A neutral Fe vacancy defect in FeIrRhPd in P4mm (32-atom supercell, elemental reference states) was studied in mBEEF (remark: doubtful: it includes the strain energy of another functional's geometry), where its E_f equals 2.0 eV.